Calculated properties

1. a-La2O3/a-SiO2 interface with a nearby oxygen vacancy, 1.8 Å into the amorphous La2O3 from interface 1, at a site bonded to 4 La: HISS (remark: one site in one model; a metastable level in HSE06; the glass itself may hold the carrier; the defect moves or rebonds away from this site; a nearby site is lower; a lower state of another sort isn't counted; not converged with the cell's size; a lower structure may be missing; the same calculation in HSE06 missed its lab check) E(+2/+1) − EV, with EV of amorphous La2O3 5.04 eV